Calculated properties

Within DFT-r2SCAN, Ta2Co2Al (space group P4/mbm, #127) is found to have an E_f of -0.2 eV atom⁻¹. Si substituting for Al (next to 12 Al) in CuAl4 (space group I4/mmm, #139) (1/20 substitution) was studied in DFT-r2SCAN, where its unit cell dimension a equals 2.796 angstrom, its unit-cell edge length c equals 18.79 angstrom, its mean dopant-site bond length (CN = 12) equals 2.807 angstrom and its relative change in volume per atom equals -0.614 %. The (10-10) face of KRhSe2 (space group P-3m1, #164) (16.5-Å-thick slab) was studied in HISS+SOC, where its theoretical bandgap equals 1.7 eV. Within DFT-PBEsol, Cd18SnSe17 (space group R3m, #160) (remark: doubtful: the moment doesn't fit the electron count, so bands are partly filled on this k-mesh) is found to have a theoretical energy gap between occupied and unoccupied states of 0.000 eV. Within AM05, the (11-20) surface of KCaSbI6 (space group P312) (7.8 Å film) is found to have an ionization potential of 6.1 eV. Within DFT-HSE06, the (11-20) surface of Cd4ZnSe5 (space group R3m) (4.2 Å film) is found to have a mean nearest-neighbour (NN) spacing of 2.520 angstrom, a z_max − z_min of the slab's atomic positions of 2.628 angstrom and a separation of the closest pair of atoms of 2.383 angstrom. Within DFT-r2SCAN, the (1 1 0) face of La4Pd2Sn5 (space group C2/m, #12) (12.9-Å-thick slab) is found to have a surface energy of 1.1 J m-2. Within DFT-PBEsol, the (1 0 0) face of YScIn2N4 (space group I-4m2, #119) (4.7-Å-thick slab) is found to have a theoretical minimum direct band gap of 1.000 eV. Within DFT-PBEsol, YB2C (space group Pbam, #55) is found to have a Debye characteristic temperature from elastic data of 830.7 K. The (1 0 0) face of LaIrSn3 (space group I4mm, #107) (4.8-Å-thick slab) was studied in DFT-HSE06 (remark: doubtful: it includes the strain energy of another functional's geometry), where its surface energy equals 0.9 J m-2. Within DFT-PBEsol, neutral antisite W on the Ta sublattice (next to 7 Ta and 1 W) in Ta5W2 (space group R-3m, #166) (W-rich limit, 28-atom supercell) is found to have a ΔEf of -0.3 eV. The (11-20) face of SrRuOsO6 (space group P312, #149) (7.9-Å-thick slab) was studied in DFT-HSE06 (remark: doubtful), where its theoretical bandgap equals 1.1 eV. Within vdW-DF3-opt1, Pd8Zn2P (space group P4/mmm, #123) is found to have an electronic density of states near the Fermi level (within about 0.4 eV) of 0.697 states/eV per atom. Mn3Fe3Ni (space group R3m) was studied in PBEsol+DMFT, where its maximum long-time d-shell magnetic moment in the paramagnetic phase equals 1.772 μB and its maximum equal-time d-shell moment equals 2.589 μB. Within DFT (LDA), Co substituting for Ni (12-fold site) in LaNi6Cu6 (space group C2/m) (1 in 12) (remark: doubtful: it includes the strain energy of another functional's geometry) is found to have a substitution energy of 0.7 eV. Within DFT-HSE06, Ir substituting for Co (next to 6 Sc and 3 Zn) in ScCoZn (space group P31m, #157) (1/9 substitution) is found to have a substitution energy of -2.1 eV.